Calculated properties

Sc3Mg2Cu3 in Immm, no. 71
functional: r²SCAN
free-carrier plasma energy without interband screening: 4.55 eV
smallest eigenvalue of the unscreened plasma frequency tensor: 4.29 eV
lowest plasmon frequency: 12.53 eV
negative of the ratio of the real to the imaginary part of the permittivity at 633 nm: 0.62
α_s (opaque sample): 38 %
luminous transmittance of a 10 nm thick film: 39 %

CaHf4N5 in R-3m, no. 166
functional: r²SCAN
free-carrier plasma energy without interband screening: 5.67 eV
smallest eigenvalue of the unscreened plasma frequency tensor: 3.15 eV
lowest plasmon frequency: 2.62 eV
width of the transparency window above the plasmon: 0.19 eV
negative of the ratio of the real to the imaginary part of the permittivity at 633 nm: 5.8
α_s (opaque sample): 25 %

Ag5Au2Zn5 in C2/m, no. 12
functional: r²SCAN
free-carrier plasma energy without interband screening: 7.81 eV
smallest eigenvalue of the unscreened plasma frequency tensor: 7.07 eV
negative of the ratio of the real to the imaginary part of the permittivity at 633 nm: 2.3
α_s (opaque sample): 19 %
luminous transmittance of a 10 nm thick film: 39 %
width of the photon-energy range with hyperbolic dispersion: 0.00 eV

CaNiAl in Pnma, no. 62
functional: r²SCAN
free-carrier plasma energy without interband screening: 3.81 eV
smallest eigenvalue of the unscreened plasma frequency tensor: 2.49 eV
lowest plasmon frequency: 13.02 eV
negative of the ratio of the real to the imaginary part of the permittivity at 633 nm: 0.31
α_s (opaque sample): 36 %
luminous transmittance of a 10 nm thick film: 25 %

BaPd2In in R-3m, no. 166
functional: r²SCAN
free-carrier plasma energy without interband screening: 4.88 eV
smallest eigenvalue of the unscreened plasma frequency tensor: 2.27 eV
lowest plasmon frequency: 6.02 eV
negative of the ratio of the real to the imaginary part of the permittivity at 633 nm: 0.27
α_s (opaque sample): 40 %
luminous transmittance of a 10 nm thick film: 45 %

C14 HfAl2 in P6_3/mmc, no. 194
functional: r²SCAN
free-carrier plasma energy without interband screening: 2.38 eV
smallest eigenvalue of the unscreened plasma frequency tensor: 2.26 eV
lowest plasmon frequency: 17.35 eV
α_s (opaque sample): 41 %
luminous transmittance of a 10 nm thick film: 17 %
width of the photon-energy range with hyperbolic dispersion: 0.00 eV

ordered Zr0.5Ti0.5Fe in Fm-3m, no. 225
functional: r²SCAN
free-carrier plasma energy without interband screening: 5.61 eV
lowest plasmon frequency: 14.78 eV
α_s (opaque sample): 42 %
luminous transmittance of a 10 nm thick film: 23 %
interband ε_2 averaged over 800–2500 nm: 22

Rh6Zn5B in Immm, no. 71
functional: r²SCAN
free-carrier plasma energy without interband screening: 5.60 eV
smallest eigenvalue of the unscreened plasma frequency tensor: 5.19 eV
lowest plasmon frequency: 16.99 eV
α_s (opaque sample): 38 %
luminous transmittance of a 10 nm thick film: 27 %
width of the photon-energy range with hyperbolic dispersion: 0.00 eV

RuRh5Pd2 in I4/mmm, no. 139
functional: r²SCAN
free-carrier plasma energy without interband screening: 6.46 eV
smallest eigenvalue of the unscreened plasma frequency tensor: 5.57 eV
lowest plasmon frequency: 8.80 eV
negative of the ratio of the real to the imaginary part of the permittivity at 633 nm: 1.1
α_s (opaque sample): 17 %
luminous transmittance of a 10 nm thick film: 11 %

ZrPdIn5 in P4/mmm, no. 123
functional: r²SCAN
free-carrier plasma energy without interband screening: 4.90 eV
smallest eigenvalue of the unscreened plasma frequency tensor: 3.46 eV
lowest plasmon frequency: 12.08 eV
negative of the ratio of the real to the imaginary part of the permittivity at 633 nm: 0.02
α_s (opaque sample): 37 %
luminous transmittance of a 10 nm thick film: 17 %

La3SnS2 in Immm
functional: r2SCAN+rVV10
free-carrier plasma energy without interband screening: 3.19 eV
smallest eigenvalue of the unscreened plasma frequency tensor: 2.81 eV
lowest plasmon frequency: 11.87 eV
α_s (opaque sample): 61 %
luminous transmittance of a 10 nm thick film: 45 %
width of the photon-energy range with hyperbolic dispersion: 0.00 eV

Ba3AuGa in Fmmm, no. 69
functional: r²SCAN
free-carrier plasma energy without interband screening: 2.61 eV
smallest eigenvalue of the unscreened plasma frequency tensor: 1.73 eV
lowest plasmon frequency: 8.62 eV
negative of the ratio of the real to the imaginary part of the permittivity at 633 nm: 0.10
α_s (opaque sample): 47 %
luminous transmittance of a 10 nm thick film: 38 %